Simulation summary

ordered Ta₀.₅Nb₀.₅Os₄ (C2, no. 5)
functional: DFT-r2SCAN
volume per atom: 14.7 Å3/atom

CuHfSnO₅ (Cc, no. 9)
functional: r2SCAN+rVV10
net magnetization: 0.12 Bohr magnetons per atom

MgSb₂S₄ (Pnma, no. 62)
functional: r2SCAN+rVV10
theoretical density: 4.14 g/cc
energy above the lowest-energy combination of other phases: 4 meV atom⁻¹
cohesive energy (E_coh): 3.53 eV/atom

FeNi2Zn (Fm-3m)
functional: DFT-r2SCAN
largest site-resolved magnetic moment: 3.16 μ_B
saturation magnetization: 1.08 T
abs((N_↑ − N_↓)/(N_↑ + N_↓)) at EF: 68 %
E(lowest non-FM order) − E(FM): 13 meV per magnetic atom